DFT results

[DFT (r2SCAN)] cubic HfV2O7 (space group Pa-3, No. 205), neutral O monovacancy, under oxygen-rich conditions, 24d position at fractional coordinates 0.06, 0.7, 0.41: formation energy = 5.04 eV
[DFT (r2SCAN)] Hf2CuSi4 (space group Cmcm), neutral Si vacancy, site 4c at 0 0.48 0.25, Si-rich: formation energy = 1.05 eV
[DFT (r2SCAN)] quadruple perovskite LaCu3Ru4O12, neutral La monovacancy, La-rich chemical potentials: formation energy = 7.63 eV
[DFT (r2SCAN)] ordered Ba0.5Sr0.5Zn2 (space group Immm, No. 71), neutral Ba monovacancy, Ba-rich chemical potentials: formation energy = 2.53 eV
[r2SCAN+U] CrF3 (space group R-3c, No. 167), neutral F monovacancy, F-rich chemical potentials: formation energy = 5.51 eV
[r2SCAN+rVV10] TlTaOBr2Cl2 (space group C2, No. 5), neutral O monovacancy, O-rich chemical potentials: formation energy = 6.14 eV
[DFT (r2SCAN)] Ba2CaPd3O6 (space group Fmmm, No. 69), neutral O monovacancy, Wyckoff 32p, x = 0.19, y = 0.12, z = 0.4, O-rich growth: formation energy = 3.11 eV
[DFT (r2SCAN)] DyRh2Si2 (space group I4/mmm, No. 139), neutral Dy monovacancy, Dy-rich chemical potentials: formation energy = 4.38 eV
[DFT (r2SCAN)] tetragonal Pb3O4, neutral Pb monovacancy, Pb-rich environment, lattice site 8h, frac. coords 0.15 0.16 0: formation energy = 5.30 eV
[DFT (r2SCAN)] Ag2AlBS4 (space group I-4, No. 82), neutral B monovacancy, B-rich chemical potentials: formation energy = 3.77 eV
[r2SCAN+U] ErCrO4 (space group I4_122, No. 98), neutral O monovacancy, O-rich chemical potentials: formation energy = 3.95 eV
[DFT (r2SCAN)] double perovskite Ca3TeO6, neutral O monovacancy, Wyckoff position 4e at (0.17, 0.18, 0.45), O-rich limit: formation energy = 3.93 eV
[r2SCAN+rVV10] Ba2SiSe4 (space group P2_1/m, No. 11), neutral Ba monovacancy, Wyckoff position 2e at (0.3, 0.25, 0.58), Ba-rich limit: formation energy = 7.20 eV
[DFT (r2SCAN)] Ca4Al6O12Te (space group I-43m, No. 217), neutral Te monovacancy, Te-rich chemical potentials: formation energy = 4.46 eV
[DFT (r2SCAN)] Y4ScRu5 (space group P4/mmm, No. 123), neutral Sc monovacancy, Sc-rich chemical potentials (remark: ends as Ru on Sc's site beside a vacancy of Ru): formation energy = 2.55 eV
[DFT (r2SCAN)] ordered In1.5Ga0.5O3 (space group R-3, No. 148), neutral O monovacancy, 18f site at (0.02, 0.2, 0.4), O-rich conditions: formation energy = 4.38 eV
[r2SCAN+U] wurtzite CoO (space group P63mc), neutral O vacancy, O-rich: formation energy = 4.48 eV
[DFT (r2SCAN)] beta-CuSe, neutral Se monovacancy, 8f site at (0, 0.49, 0.57), Se-rich conditions: formation energy = 1.66 eV
[r2SCAN+U] ZnMn2O4 (space group I41/amd), neutral Mn vacancy, Mn-rich: formation energy = 5.51 eV
[DFT (r2SCAN)] LaNi2In (space group Pmma, No. 51), neutral Ni monovacancy, Wyckoff position 2e at (0.25, 0, 0.89), Ni-rich limit: formation energy = 0.50 eV
[DFT (r2SCAN)] BaSi2O5 (space group Pnma, No. 62), neutral Ba monovacancy, Ba-rich chemical potentials: formation energy = 11.94 eV
[DFT (r2SCAN)] Sc3ZnN (space group Pm-3m, No. 221), neutral Zn monovacancy, Zn-rich chemical potentials: formation energy = 3.22 eV
[DFT (r2SCAN)] Al2SiS (space group I-42d, No. 122), neutral S monovacancy, S-rich chemical potentials: formation energy = 4.31 eV
[r2SCAN+U] delafossite PdCrO2, neutral O monovacancy, O-rich chemical potentials: formation energy = 4.70 eV